First-principles data

Within r2SCANh, Sr$_2$YSbO$_6$ in Fm$\bar{3}$m, no. 225 is found to have a computed band gap of 5.5 eV. gold chromium sulfide (AuCrS2) in R-3m was studied in r2SCAN+rVV10, where its E$_f$ equals -0.7 eV per atom.